Simulation summary

Calculations on the gas-phase dissociative ionization e⁻ + NbHEt4 → NbEt4⁺ (rearranged) + H + 2 e⁻ with PBE0-D3(BJ)//ωB97X-D3(BJ) (remark: not checked against measurements) yield a thermochemical threshold energy at 0 K of 7.88 eV. With CCSD(T)//ωB97X-D3(BJ), we obtain for the gas-phase dissociative electron attachment e⁻ + ZrCl3(OEt) → ZrCl3⁻ + OEt (remark: not checked against measurements; a ground state's spin is unsure; a structure keeps a stray imaginary mode) a thermochemical threshold energy at 0 K of 3.69 eV. Calculations on the gas-phase dissociative electron attachment e⁻ + Sc(OAc)3 → Sc(OAc)2 + OAc⁻ with r2SCAN-D4//ωB97X-D3(BJ) (remark: not checked against measurements) yield a thermochemical threshold energy at 0 K of 2.60 eV. With CCSD(T)//ωB97X-D3(BJ), we obtain for the gas-phase dissociative ionization e⁻ + Ni(CO)2(CNMe) → Ni(CO)2 + CNMe⁺ + 2 e⁻ (CNMe: methyl isocyanide) (remark: not checked against measurements; some of this molecule's thresholds have a large triples correction) a thermochemical threshold energy at 0 K of 12.93 eV. With ωB97M-V//ωB97X-D3(BJ), we obtain for the gas-phase dissociative electron attachment e⁻ + Nb(tBu)F4 → NbF4 + tBu⁻ (remark: not checked against measurements) a thermochemical threshold energy at 0 K of 2.10 eV. With ωB97M-V//ωB97X-D3(BJ), we obtain for the gas-phase dissociative electron attachment e⁻ + Ru(NH2)(hfac)(CO)2 → Ru(NH2)(CO)2 + hfac⁻ (hfac: hexafluoroacetylacetonato) (remark: not checked against measurements) a thermochemical threshold energy at 0 K of -0.40 eV. Calculations on the dissociative (e,2e) reaction of gas-phase ReO₂Cl₃ leading to neutral ReO₂Cl₂ and the Cl⁺ ion with CCSD(T)//ωB97X-D3(BJ) (remark: not checked against measurements; some of this molecule's thresholds have a large triples correction) yield a thermochemical threshold energy at 0 K of 14.88 eV. With CCSD(T)//ωB97X-D3(BJ), we obtain for the gas-phase ion-pair formation e⁻ + GaF3(NCMe) → GaF3⁻ + MeCN⁺ + e⁻ (NCMe: acetonitrile) (remark: not checked against measurements) a thermochemical threshold energy at 0 K of 11.55 eV.